Formula & Symmetry & System & Functional & Remark & Result \\
\hline
SbGaSeTe2 & R3m & at 4 GPa & WC & - & density of electronic states g(E) within roughly 0.2 eV on either side of the Fermi level 0.201 states/eV per atom \\
RuCo$_{5}$Cu$_{2}$ & P$\bar{6}$m2 & - & MACE-MPA-0 (machine-learned potential) & without LO-TO splitting & highest Γ-point phonon frequency 233 cm⁻¹ \\
As$_{8}$Te$_{3}$ & R$\bar{3}$m & (0001) in-plane biaxial strain of -1.5% & r²SCAN+D3(BJ) & - & density of electronic states g(E) within roughly 0.4 eV on either side of the Fermi level 0.190 states/eV per atom; energy difference ΔE with respect to the unstrained lattice 3.686 meV atom⁻¹; ⟨σ$_{∥}$⟩ (tension positive) -1.567 GPa \\
L10 MnGa & P4/mmm & +3% axial strain in the [110] direction & DFT-PBEsol & not the ground state & volume per atom 12.8 Å^3/atom \\
BaCaTaNbO$_{6}$ & F$\bar{4}$3m & +2% axial strain in the [001] direction & PBEsol+DMFT & - & maximum dynamically screened moment of a d shell in the paramagnetic state 0.325 Bohr magnetons; instantaneous d-shell moment (maximum over sites) 1.573 Bohr magnetons; m*/m$_{band}$ 1.264 \\
Fe2Pt & P-3m1 & at 5 GPa & DFT-HSE06 & - & volume per atom 13.5 Å^3/atom \\
C$_{14}$H$_{9}$I & Pnma & pressurized to 1.5 GPa & r²SCAN+D4+SOC & doubtful & CBM effective mass 1.70 m_e \\
GeSbTe3 & P21/m & - & r²SCAN+rVV10 & - & shortest bond length from Ge to its first coordination sphere 2.763 Å; largest Ge–ligand distance in the first coordination shell 3.130 Å \\
TiCo6Al6 & Immm & - & PET-OMat-S (machine-learned potential) & - & formation enthalpy -0.40 eV/atom \\
Mg2Hf4CN & P-3m1 & - & PET-OMAD-S (machine-learned potential) & - & formation enthalpy -0.74 eV/atom \\
C$_{5}$H$_{5}$N$_{3}$S & P$\bar{1}$ & - & r²SCAN+D3(BJ) & doubtful & hole effective mass m$_{h}$* harmonically averaged over directions 3.742 m_e \\
In$_{5}$GaSb$_{5}$As & P3m1 & (0001) in-plane biaxial strain of +1.5% & HSE12 & - & calculated direct gap E$_{g}$,dir 0.237 eV \\
BaSrGa$_{4}$ & P2/m & - & SevenNet-0 (machine-learned potential) & - & lowest zone-center optical phonon frequency (negative if imaginary) 34.50 cm⁻¹ \\
Ga$_{5}$AlN$_{3}$As$_{3}$ & Cm & - & DFT-PBEsol & - & formation enthalpy -0.29 eV/atom \\
BAlAs$_{2}$ & P3m1 & - & HLE17 & - & calculated band gap 0.37 eV \\
PuGe$_{3}$ & Pm$\bar{3}$m & - & DFT-HSE06 & not the ground state & density of electronic states g(E) within roughly 0.4 eV on either side of the Fermi level 0.427 states/eV per atom; largest single-site spin moment (m$_{max}$) 4.776 Bohr magnetons \\
PbSnSeTe & Pmm2 & +1.2% biaxial strain in the (001) plane & SOGGA & - & energy difference ΔE with respect to the unstrained lattice 2.252 meV atom⁻¹; ⟨σ$_{∥}$⟩ (tension positive) 1.041 GPa \\
Nb$_{3}$Si$_{2}$ & P4/mbm & (100) in-plane biaxial strain of +1.6% & DFT-r2SCAN & - & cell parameter along the c axis 3.559 Å; theoretical density 6.872 g/cm3; avg. NN distance r$_{NN}$ 2.548 Å; shortest bond length from Nb to its first coordination sphere 2.614 Å; largest Nb–ligand distance in the first coordination shell 2.717 Å; ε$_{zz}$ (z normal to the (100) plane) -1.066 % \\
LuBiC$_{3}$N$_{6}$ & R3 & (0001) in-plane biaxial strain of +2% & HLE16 & doubtful & hole effective mass m$_{h}$* harmonically averaged over directions 2.459 m_e \\
FeCo2InN & P4/mmm & - & OFR2 & - & density of electronic states g(E) within roughly 0.2 eV on either side of the Fermi level 0.832 states/eV per atom; spin polarisation near the Fermi level -64.50 %; largest single-site spin moment (m$_{max}$) 2.077 Bohr magnetons \\
PuAl$_{2}$ & P6/mmm & - & WC & not the ground state & density of electronic states g(E) within roughly 0.2 eV on either side of the Fermi level 1.489 states/eV per atom; mean magnitude of the group velocity on the Fermi surface 2.189 10⁵ m/s; spin polarisation near the Fermi level 60.27 %; largest single-site spin moment (m$_{max}$) 4.740 Bohr magnetons \\
Ta$_{2}$Mo$_{5}$ & C2/m & - & MACE-MPA-0 (machine-learned potential) & - & Voigt–Reuss–Hill shear modulus 111.5 GPa; isotropic Young's modulus in the Voigt–Reuss–Hill (VRH) scheme 299.1 GPa; ν (Hill average) 0.341; polycrystalline longitudinal sound velocity 6.143 km s⁻¹; polycrystalline shear wave velocity 3.018 km s⁻¹; elastic-constant Debye temperature T$_{D}$ 397.9 K \\
RuNi5 & Amm2 & +3.6% biaxial strain in the (010) plane, other dimensions held & DFT-PBEsol & - & density of electronic states g(E) within roughly 0.2 eV on either side of the Fermi level 1.787 states/eV per atom; spin polarisation near the Fermi level -51.96 %; largest single-site spin moment (m$_{max}$) 0.792 Bohr magnetons; energy difference ΔE with respect to the unstrained lattice 42.91 meV atom⁻¹; ⟨σ$_{∥}$⟩ (tension positive) 15.96 GPa \\
In$_{2}$B$_{2}$As$_{3}$Sb & Fmm2 & - & TPSS & - & density of electronic states g(E) within roughly 0.2 eV on either side of the Fermi level 0.071 states/eV per atom \\